Simulation summary

At the r2SCAN+U level, Mn5Ba6O16 in Cmce, No. 64 shows a density of states effective mass for electrons of 16 m_0, a 300 K effective density of conduction-band states N_C of 1.7e+21 cm⁻³, an energy of the next same-spin conduction band above the lowest conduction band of 0.00 eV, an effective hole mass of 5.7 m_0, a hole density-of-states effective mass of 7.4 m_0 and an effective density of states at the valence band edge at room temperature of 5.1e+20 cm⁻³.

According to r²SCAN, Tl3KF6 in I4/m, No. 87 has a density of states effective mass for electrons of 1.8 m_0, a 300 K effective density of conduction-band states N_C of 6.2e+19 cm⁻³, an energy separation to the next conduction band of 1.22 eV, an effective hole mass of 2.2 m_0, a hole density-of-states effective mass of 3.6 m_0 and an effective density of states at the valence band edge at room temperature of 1.7e+20 cm⁻³.